First-principles data

Compound & Symmetry & Functional & Remark & Result \\
\hline
triclinic C$_{12}$H$_{10}$Br$_2$O$_3$ & P$\bar{1}$, #2 & HSE06 & - & calculated least direct gap 4.24 eV; calculated band gap with spin-orbit coupling 4.19 eV \\
C14H10Cl2N2O & P-1 & HSE06 & - & calculated least direct gap 3.78 eV; calculated band gap with spin-orbit coupling 3.78 eV \\
rhombohedral Cs$_3$ThU$_3$Se$_8$ & R$\bar{3}$m, #166 & HSE06 & - & calculated least direct gap 0.84 eV \\
monoclinic Cu₂HgSnTe₃Se & No. 8 & HSE06 & - & calculated least direct gap 0.35 eV; calculated band gap with spin-orbit coupling 0.14 eV; calculated least direct gap with spin-orbit coupling 0.19 eV \\
triclinic Ca$_2$B$_2$O$_5$ & P$\bar{1}$, #2 & r2SCAN & - & calculated least direct gap 5.62 eV \\
monoclinic K$_2$LiUSe$_4$ & P2/m, #10 & HSE06 & - & calculated least direct gap 1.87 eV \\
tetragonal KGdTa$_2$O$_7$ & P4/mmm, #123 & HSE06 & - & calculated least direct gap 3.63 eV; calculated band gap with spin-orbit coupling 3.62 eV \\
CsCrV2O7 & P2/c & HSE06 & - & calculated least direct gap 3.29 eV \\
monoclinic RbHf$_2$Br$_9$ & P2/c, #13 & HSE06 & - & calculated least direct gap 4.22 eV; calculated band gap with spin-orbit coupling 3.98 eV; calculated least direct gap with spin-orbit coupling 4.06 eV \\
monoclinic Cs$_3$NbH$_8$ & Cm, #8 & HSE06 & - & calculated least direct gap 3.64 eV; calculated band gap with spin-orbit coupling 3.63 eV \\
Li2MgPd3O8 & R-3m & HSE06 & - & calculated least direct gap 2.91 eV; calculated band gap with spin-orbit coupling 2.92 eV \\
triclinic C$_{16}$H$_{15}$ & P$\bar{1}$, #2 & HSE06 & - & calculated least direct gap 1.42 eV; calculated band gap with spin-orbit coupling 1.42 eV \\
triclinic FeTeBr$_7$ & P1, #1 & HSE06 & - & calculated least direct gap 2.78 eV; calculated band gap with spin-orbit coupling 2.62 eV \\
cubic Pr$_3$Au$_3$Sb$_4$ & I$\bar{4}$3d, #220 & HSE06 & 4f levels left out & calculated least direct gap 1.03 eV; calculated band gap with spin-orbit coupling 0.72 eV; calculated least direct gap with spin-orbit coupling 0.91 eV \\
monoclinic C$_{12}$H$_{12}$Br$_2$CuN$_2$ & C2/c, #15 & HSE06 & - & calculated least direct gap 3.03 eV \\
rhombohedral Ba$_4$Ru$_3$NbO$_{12}$ & R$\bar{3}$m, #166 & HSE06 & - & calculated least direct gap 1.41 eV \\
monoclinic CdSnSbP & Cc, #9 & HSE06 & - & calculated least direct gap 0.59 eV; calculated band gap with spin-orbit coupling 0.51 eV; calculated least direct gap with spin-orbit coupling 0.51 eV \\
orthorhombic K$_2$ZnSiO$_4$ & Pca2$_1$, #29 & HSE06 & - & calculated least direct gap 5.51 eV; calculated band gap with spin-orbit coupling 5.47 eV \\
trigonal SrPaMoO$_6$ & P$\bar{3}$1c, #163 & HSE06 & - & calculated least direct gap 1.53 eV \\
triclinic C$_6$H$_{13}$N$_3$O$_2$S & P$\bar{1}$, #2 & r2SCAN+rVV10 & - & calculated least direct gap 4.46 eV \\
trigonal CsLiPbF₆ & No. 149 & HSE06 & - & calculated least direct gap 5.70 eV; calculated band gap with spin-orbit coupling 5.59 eV; calculated least direct gap with spin-orbit coupling 5.68 eV \\
monoclinic Zr$_2$NiPtSn$_2$ & Pm, #6 & r2SCAN & - & calculated least direct gap 0.69 eV; calculated band gap with spin-orbit coupling 0.44 eV \\
Sr4FeOsO8 & Cmmm & r2SCAN+U & - & calculated least direct gap 1.24 eV; calculated band gap with spin-orbit coupling 0.92 eV \\
triclinic Y(NH$_3$)Br$_3$ & P$\bar{1}$, #2 & r2SCAN+rVV10 & - & calculated least direct gap 4.26 eV \\